Computed values

According to r2SCAN+D4, In5N4P (R3m, no. 160) has a near-Fermi-level density of states (DOS, window half-width ≈ 0.2 eV) of 0.063 states/eV per atom.
At the DFT-PBEsol level, Ga3AlN2P2 (P3m1, no. 156) (+1.5% strain along [11-20], no Poisson relaxation) shows a near-Fermi-level density of states (DOS, window half-width ≈ 0.2 eV) of 0.088 states/eV per atom, a strain energy per atom of 1.766 meV atom⁻¹ and a uniaxial normal stress (compression negative) of 2.453 GPa.
According to DFT-r2SCAN, Y2GeC (R-3m) (on the lattice of Y2SnC) has a near-Fermi-level density of states (DOS, window half-width ≈ 0.2 eV) of 0.236 states/eV per atom and a mean carrier speed at the Fermi energy of 7.132 10⁵ m/s.
According to HISS, ZrTiNi6 (Cmmm, no. 65) has a near-Fermi-level density of states (DOS, window half-width ≈ 0.2 eV) of 0.304 states/eV per atom.
According to sX-LDA, HfZr2Cu (P4/mmm) (-0.8% biaxial strain in the (001) plane) has a near-Fermi-level density of states (DOS, window half-width ≈ 0.2 eV) of 0.687 states/eV per atom and a mean carrier speed at the Fermi energy of 3.172 10⁵ m/s.
According to DFT-PBEsol, B2 VRu (Pm-3m) (+1% biaxial strain in the (110) plane) has a near-Fermi-level density of states (DOS, window half-width ≈ 0.2 eV) of 1.628 states/eV per atom, a mean carrier speed at the Fermi energy of 2.977 10⁵ m/s, a strain energy per atom of 3.302 meV atom⁻¹ and an average in-plane stress (σ_xx + σ_yy)/2 (tensile > 0) of 3.900 GPa.
At the optPBE-vdW level, TaPdGe (P-62m, no. 189) shows a near-Fermi-level density of states (DOS, window half-width ≈ 0.2 eV) of 0.827 states/eV per atom.
According to DFT-PBEsol, HfTaNb2Ge2 (I4mm) has a near-Fermi-level density of states (DOS, window half-width ≈ 0.2 eV) of 0.402 states/eV per atom, a modulus of rigidity (Hill average) of 61.55 GPa, a Hill Young's modulus E_H of 165.4 GPa, a single-crystal elastic constant C11 of 214.5 GPa, a single-crystal elastic constant C12 of 179.6 GPa and a single-crystal elastic constant C13 of 115.4 GPa.
At the DFT-PBEsol level, PdCu4 (I4/m) shows a near-Fermi-level density of states (DOS, window half-width ≈ 0.2 eV) of 0.325 states/eV per atom.
At the r2SCAN+rVV10 level, Mg3Sc3Cu2 (P-62m, no. 189) shows a near-Fermi-level density of states (DOS, window half-width ≈ 0.2 eV) of 0.884 states/eV per atom.
According to DFT-PBEsol, RuAu (P-3m1, no. 164) has a near-Fermi-level density of states (DOS, window half-width ≈ 0.2 eV) of 0.782 states/eV per atom, a mean carrier speed at the Fermi energy of 4.695 10⁵ m/s, a modulus of rigidity (Hill average) of 66.80 GPa, a Hill Young's modulus E_H of 182.2 GPa, a single-crystal elastic constant C11 of 405.7 GPa and a single-crystal elastic constant C12 of 188.4 GPa.
According to SCAN, Ni2ZnSb (Fm-3m) has a near-Fermi-level density of states (DOS, window half-width ≈ 0.2 eV) of 0.344 states/eV per atom and a mean carrier speed at the Fermi energy of 7.286 10⁵ m/s.